formula; space group; system; theory; remark; result
ordered W0.75Mo0.25; Fm-3m; Re incorporated on the W sublattice (ReW) (next to 8 W), 1 in every 24 substituted; BEEF-vdW; doubtful: it includes the strain energy of another functional's geometry; energy of substitution 0.05 eV
Zr2CrTi2Mn; Cmcm; -; PET-OMat-S (machine-learned potential); -; Debye characteristic temperature from elastic data 225.9 K
WMoCr; P4/nmm; -; MACE-MPA-0 (machine-learned potential); -; cell volume per atom 14.6 A^3/atom
Co5Cu; P-6m2; (11-20) face, film 7.4 angstroms in thickness; HISS; -; computed bandgap energy 0.00 eV
Pt3Pd4Au; C2/m; neutral Pt vacancy (next to 8 Pd and 4 Pt), 32-atom cell; OFR2; -; D(E) averaged from about 0.4 eV below to about 0.4 eV above E_F 1.485 states/eV per atom
CoPdSb2; P-3m1; (10-10) surface, 17.1 Å film; DFT (PBEsol); -; D(E) averaged from about 0.2 eV below to about 0.2 eV above E_F 0.632 states/eV per atom
Y2Sb; I4/mmm; -; r²SCAN+D3(BJ)-ATM+SOC; -; D(E) averaged from about 0.2 eV below to about 0.2 eV above E_F 1.120 states/eV per atom
Te4O9; R-3; As substituting for Te (6-fold site), 1 in 8; r²SCAN+D3(BJ); -; highest spin magnetic moment among all atomic sites 0.061 Bohr magnetons
Pd5Au2Ag; Pbam; Cu incorporated on the Ag sublattice (CuAg), 1 in every 4 substituted; r2SCAN meta-GGA; -; "unit-cell parameter a 5.633 angstrom; cell parameter along the b axis 11.26 angstrom; lattice constant c 3.947 angstrom; avg. dopant–NN distance (12 neighbors) 2.776 angstrom; ΔV/V (per-atom volumes) -0.984 %"
MgCu2SiTe3S; Pc; -; HSE06 hybrid DFT; -; cell volume per atom 25.4 A^3/atom
BaSr3Zn2; C2/m; (110) surface, 4.3 Å film; DFT (PBEsol); -; work function Φ 2.39 eV
B4PAs2Sb; R3m; (11-20) face, film 6.8 angstroms in thickness; r2SCAN meta-GGA; -; CBM depth below vacuum 4.71 eV
SrCu3Si2; P6_3/mmc; Al incorporated on the Si sublattice (AlSi), 1 in every 12 substituted; PET-OMat-S (machine-learned potential); -; energy of substitution 0.00 eV
YScTe3; P2_1/m; -; r2SCAN meta-GGA; doubtful; electron effective mass 0.67 m₀
Ag2HgGeS2Se2; C2; Ga incorporated on the Hg sublattice (GaHg), 1 in every 4 substituted; r²SCAN+rVV10; doubtful; "total spin moment per cell 0.235 Bohr magnetons; highest spin magnetic moment among all atomic sites 0.024 Bohr magnetons"
CrPd4; I4/m; (001) face, film 3.9 angstroms in thickness; r2SCAN meta-GGA; not the ground state; magnetization M 0.71 Bohr magnetons per atom
Ag3Zn4Al4; P-1; (100) face, film 4.7 angstroms in thickness; vdW-DF-cx; -; D(E) averaged from about 0.2 eV below to about 0.2 eV above E_F 0.367 states/eV per atom
Ta2Rh3Ni3; Pmmm; neutral Ta vacancy (VTa), supercell of 32 atoms; DFT (PBEsol); doubtful; total spin moment per cell 2.199 Bohr magnetons
tetragonal scheelite lutetium niobate; -; -; HSE06 hybrid DFT; -; "unit-cell parameter a 5.138 angstrom; lattice constant c 10.85 angstrom; density 7.697 g cm⁻³; avg. NN distance r_NN 1.935 angstrom; shortest interatomic distance d_min 1.863 angstrom"
Al3As2Sb; Pm; neutral As vacancy (VAs) (site 4 of 4), relative to the pure elements, supercell of 48 atoms; HSE06 hybrid DFT; doubtful: it includes the strain energy of another functional's geometry; ΔE_f 4.44 eV
InAsSnS; R3m; -; HSE06 hybrid DFT; -; computed bandgap energy 0.00 eV
Cd2ZnSeTe2; I-4m2; (100) face, film 4.4 angstroms in thickness; rVV10; -; computed smallest valence-to-conduction band gap at the same k-point 1.626 eV
Au2GeSb; R-3m; -; r2SCAN meta-GGA; -; "unit-cell parameter a 3.961 angstrom; lattice constant c 18.65 angstrom; density 11.57 g cm⁻³; avg. NN distance r_NN 2.722 angstrom; shortest interatomic distance d_min 2.676 angstrom"
4H-zinc sulfide; -; Pb incorporated on the Zn sublattice (PbZn) (site 1 of 2), 1 in every 16 substituted; r2SCAN meta-GGA; -; "unit-cell parameter a 3.843 angstrom; lattice constant c 12.73 angstrom; avg. dopant–NN distance (4 neighbors) 2.721 angstrom; ΔV/V (per-atom volumes) 3.932 %"